Calculated properties

crystal & space group & case & method & result \\
\hline
BaAl3Si & I4mm & (103) surface & r²SCAN & specific surface energy 0.67 J/m2 \\
CdAsP & I212121 & - & HSE & V/N 23.9 Å³/atom \\
Y$_{3}$InO$_{6}$ & Ia$\bar{3}$ & - & r²SCAN & V/N 14.5 Å³/atom \\
Sc$_{3}$Hf$_{2}$Sb$_{3}$ & P6$_{3}$/mcm & - & r2SCAN+rVV10 & G-modulus 53 GPa; elastic modulus 134 GPa \\